Computed values

Task: estimate the PBEsol result for a thin (010)-oriented layer of Ga₂Nb₃Ti (around 13 Å in thickness, indices relative to the ordered structure's axes, outermost Ga exchanged for Zn).
Answer: average DOS within approximately ±0.2 eV of the Fermi level 0.825 states/eV per atom

Task: estimate the LDA result for rhombohedral TaHf₂VC₄ (space group R3̄m).
Answer: average DOS within approximately ±0.2 eV of the Fermi level 0.338 states/eV per atom